| crystal | symmetry | system | method | remark | result | experiment |
|---|---|---|---|---|---|---|
| ScSbO3 | R3m | - | r2SCAN+rVV10 | - | calculated E<sub>g</sub> 3.8 eV | - |
| Al<sub>9</sub>KMg<sub>4</sub>O<sub>36</sub>Si<sub>9</sub> | P1 | - | r²SCAN | - | shear elastic modulus 55 GPa; Young's modulus E 146 GPa | - |
| Fe<sub>2</sub>O<sub>13</sub>V<sub>4</sub> | P2<sub>1</sub>/c | - | r2SCAN+U | - | shear elastic modulus 29 GPa; Young's modulus E 70 GPa | - |
| GaGd<sub>3</sub>O | Pm-3m | - | r²SCAN | - | γ (most stable face and termination) 0.96 J m-2; WF of the most easily formed facet in its most stable termination 2.66 eV | - |
| (2-1-11)-oriented GaS<sub>3</sub>Sn surface | P-31m | - | r2SCAN+rVV10 | - | γ<sub>surf</sub> 0.3 J m-2 | - |
| Hg4BeSe5 | I-4 | interstitial K | the study of a defect (r2SCAN+rVV10, against HSE06's band edges) | - | ΔH<sub>f</sub> of the defect at E<sub>F</sub> = E<sub>VBM</sub> + E<sub>g</sub>/2 in its most favorable growth limit 0.67 eV; interstitial E<sub>f</sub> at E<sub>F</sub> = E<sub>g</sub>/2 (elemental chemical potential) -1.48 eV | - |
| (11-1)-oriented Al<sub>8</sub>In<sub>3</sub>Sb<sub>12</sub>W surface | P1 | - | r2SCAN+rVV10 | may be polar | γ<sub>surf</sub> 0.7 J m-2 | - |
| Al<sub>2</sub>CIr<sub>3</sub> | P4<sub>1</sub>32 | without spin polarization | r²SCAN | - | volume 13 A^3/atom | - |
| Ti6Al7 | R-3m | - | GGA-PBEsol | - | mass density 3.84 g/cc; ΔE vs. competing phases 60 meV/atom; density of states at the Fermi level 0.63 per eV per atom | - |
| CaRu2Al2B | P4/mmm | (001) surface | GGA-PBEsol | - | WF 2.7 eV | - |
| Al<sub>2</sub>O<sub>11</sub>Te<sub>4</sub> | P1 | - | HSE | - | calculated E<sub>g</sub> (direct) 4.32 eV | - |
| L12 NiPt<sub>3</sub> | Pm-3m | - | r²SCAN | - | E<sub>form</sub> -0.1 eV per atom | - |
| (001)-oriented Ba<sub>2</sub>GeO<sub>4</sub> surface | Pna2<sub>1</sub> | - | r²SCAN | - | cation-site H<sub>2</sub>O adsorption energy -1.13 eV; cation-site NH<sub>3</sub> adsorption energy -0.72 eV; E<sub>ads</sub>(H<sub>2</sub>O) − E<sub>ads</sub>(NH<sub>3</sub>) on a metal or metalloid ion -0.41 eV | - |
| SrCa(O2)2 | C2 | - | HSE | - | calculated E<sub>g</sub> (direct) 5.63 eV | - |
| HfNTi | Cmmm | - | r²SCAN | - | volume 14 A^3/atom | - |
| Ag<sub>4</sub>Se<sub>5</sub>Te | P-1 | - | r2SCAN+rVV10 | - | E<sub>form</sub> 0.0 eV per atom | - |
| Zn2AsN3 | Cmc21 | - | r2SCAN+rVV10 | - | shear elastic modulus 88 GPa; Young's modulus E 226 GPa | - |
| Co<sub>7</sub>PtSi<sub>16</sub> | Fm-3m | - | r²SCAN | - | E<sub>form</sub> -0.4 eV per atom | - |
| (110)-oriented CsCl-type InY surface | - | - | r²SCAN | on (110), next to In and Y | final-state energy for H<sub>2</sub> dissociation onto adjacent sites (r2SCAN) -1.13 eV | - |
| (110)-oriented Co<sub>3</sub>Ti<sub>2</sub>Zr surface | P4/mmm | - | RPBE | - | E<sub>ad</sub> of O using RPBE -2.306 eV | - |
| Cu<sub>2</sub>NTa<sub>3</sub> | P4<sub>1</sub>32 | - | r²SCAN | - | E<sub>form</sub> -0.5 eV per atom | - |
| AlIn<sub>15</sub>O<sub>40</sub>Pb<sub>8</sub> | Cm | - | r²SCAN | - | volume 15 A^3/atom | - |
| BPd<sub>3</sub> | Pnma | - | r²SCAN | - | mass density 10.78 g/cc; ΔE vs. competing phases -8 meV/atom; atomisation energy per atom 4.89 eV per atom; density of states at the Fermi level 0.36 per eV per atom | density 10.925 g/cm³ (X-ray) |
| Ge<sub>5</sub>O<sub>15</sub>Ti<sub>3</sub>Zr<sub>2</sub> | Pmm2 | - | HSE | - | calculated E<sub>g</sub> 2.0 eV | - |
| NaO<sub>3</sub>PbRb | C2/c | - | r²SCAN | - | elongation of the equilibrium morphology 1.14; particle flatness (Wulff model) 1.44; largest {hkl} Wulff area fraction 38 %; average surface energy of the equilibrium crystal shape 0.53 J m-2; E<sub>form</sub> (5 nm NP) -1.317 eV per atom; sphericity Ψ of the equilibrium particle shape 0.913 | - |
| Sc2Br3 | C2/m | (001) surface | r2SCAN+rVV10 | about 0.7 eV less on a face of like energy | electron affinity (semilocal DFT) 4.13 eV; semilocal ionisation potential IP = E<sub>vac</sub> − E<sub>V</sub> 4.79 eV | - |
| O<sub>24</sub>Pb<sub>8</sub>Ti<sub>7</sub>Zr | Pm-3m | - | HSE | - | calculated band-gap energy (incl. SOC) 2.77 eV; mass density 8.30 g/cc; ΔE vs. competing phases 57 meV/atom | - |
| S<sub>3</sub>Sb<sub>2</sub> | P2<sub>1</sub>/c | - | the study of doping limits (r2SCAN+rVV10, against HSE06's band edges) | - | n-type doping limit below the conduction band minimum 0.32 eV; p-type pinning energy relative to the VBM 0.53 eV | - |
| Ga3Mo(NO2)4(NO3)16 | P1 | - | r2SCAN+rVV10 | - | mass density 2.51 g/cc; ΔE vs. competing phases 35 meV/atom; atomisation energy per atom 3.84 eV per atom | - |
| Bi<sub>14</sub>MoO<sub>24</sub> | P1 | - | evGW0 from r2SCAN | - | smallest direct gap from eigenvalue self-consistent GW0 4.29 eV | - |
| zinc-blende ZnS | F-43m | - | r2SCAN+rVV10, averaged at 300 K | - | avg. m<sub>h</sub>* 0.74 m_e | hole mass 0.59 m_e (zincblende, 300 K) |
| Li<sub>4</sub>NpO<sub>5</sub> | I4/m | - | r2SCAN+U | - | magnetic moment 0.0 Bohr magnetons per atom | - |